Calculated properties

1. GeSi7C8 in C2: PBEsol, with the gap widened to HSE06's high-frequency dielectric constant with the band gap corrected to the HSE06 value 6.5, ε_static (Eg widened to the HSE06 value) 9.8
2. Ba3SiO in I4/mcm, (101) surface plane: DFT-r2SCAN surface energy γ 0.60 J m-2